Within HSE06+D3(BJ), a 2D form of ScSbS₃ (space group P2₁/m) (1 layer) is found to have a valence band maximum below the vacuum level of 6.00 eV.
Within HISS+SOC, the (0 1 0) surface of CdCa₂Sb₂ (space group Pnma) (9.2 Å film) is found to have a valence band maximum below the vacuum level of 4.23 eV.
Within HISS, the (0 1 0) surface of Zn₃Mg₂SSe₄ (space group Imm2) (8.1 Å film) is found to have a valence band maximum below the vacuum level of 6.87 eV.
Within DFT (r2SCAN), the (1 0 0) surface of Hg₂CdSeTe₂ (space group Cmc2₁) (13.5 Å film) is found to have a valence band maximum below the vacuum level of 5.46 eV.
A sheet of VSe2H was studied in DFT-PBEsol, where its valence band maximum below the vacuum level equals 5.76 eV.
Within DFT-PBEsol, a 2D form of Te₂As₂Se is found to have a valence band maximum below the vacuum level of 4.90 eV.
Within BLYP, the (0 0 1) surface of Cd₂MgSSe₂ (space group Immm) (11.7 Å film) is found to have a valence band maximum below the vacuum level of 5.05 eV.
Within DFT (r2SCAN), the (1 1 0) surface of Ge₃C₂ (space group Imm2) (11.4 Å film) is found to have a valence band maximum below the vacuum level of 4.77 eV.
Within DFT-PBEsol, the (1 1 0) surface of anatase titanium dioxide (space group I4₁/amd) (6.7 Å film) is found to have a valence band maximum below the vacuum level of 6.54 eV. In experiments on TiO2 (anatase, I41/amd), the ionisation energy is 7.3 eV (valence band maximum relative to vacuum).
Within mBEEF, a 2D form of Mo₂SSe₂Te (remark: doubtful) is found to have a valence band maximum below the vacuum level of 5.26 eV.
Within DFT-PBEsol, the (110) surface of MgSn2Sb2 (space group Cmc21) (9.1 Å film) is found to have a valence band maximum below the vacuum level of 4.08 eV.
Within PBEsol+U, the (1 0 0) surface of Cs₂UO₄ (cesium uranate) (space group I4/mmm) (4.4 Å film) is found to have a valence band maximum below the vacuum level of 3.82 eV.
Within hybrid DFT (HSE06), the (1 0 1) surface of AgAlSe₂ (silver aluminum selenide) (space group P4₂/m) (4.3 Å film) is found to have a valence band maximum below the vacuum level of 6.25 eV.
The (1 0 0) surface of PtK₂H₄ (space group P4₂/mnm) (8.3 Å film) was studied in hybrid DFT (HSE06), where its valence band maximum below the vacuum level equals 5.47 eV.
Within DFT-PBEsol, the (1 0 0) surface of La₂NBi (space group P4/nmm) (9.5 Å film) is found to have a valence band maximum below the vacuum level of 2.96 eV.
Within hybrid DFT (HSE06), the (1 0 0) surface of Bi₂O₂S (bismuth oxysulfide) (space group Pnnm) (5.7 Å film) is found to have a valence band maximum below the vacuum level of 5.77 eV.
Within DFT (r2SCAN), the (1 0 0) surface of ordered In₀.₄Al₀.₆N (space group C2) (10.9 Å film) is found to have a valence band maximum below the vacuum level of 4.09 eV.
The (1 1 0) surface of K₃BAs₂ (space group C2/c) (6.3 Å film) was studied in HISS, where its valence band maximum below the vacuum level equals 3.40 eV.
Within HSE12s, the (1 1 0) surface of AgLaCaTe₃ (space group P2₁/m) (7.7 Å film) is found to have a valence band maximum below the vacuum level of 4.83 eV.
The (1 1 0) surface of fluorite neptunium dioxide (3.8 Å film) was studied in DFT (r2SCAN), where its valence band maximum below the vacuum level equals 3.48 eV.
The (1 1 0) surface of CdMgSSe (space group P4/mmm) (10.9 Å film) was studied in hybrid DFT (HSE06), where its valence band maximum below the vacuum level equals 5.42 eV.
The (1 1 0) surface of ordered LaAs₀.₅Sb₀.₅ (space group P4/mmm) (9.4 Å film) was studied in DFT (r2SCAN), where its valence band maximum below the vacuum level equals 3.87 eV.
Within r2SCAN+D3(BJ), a 2D form of TlOCl (thallium oxychloride) (space group Pmmn) (3 layers) is found to have a valence band maximum below the vacuum level of 7.81 eV.
Within BLYP, a (010) film of CuInS2 (about 8 Å thick (on the ordered crystal's own axes)) is found to have a valence band maximum below the vacuum level of 4.93 eV.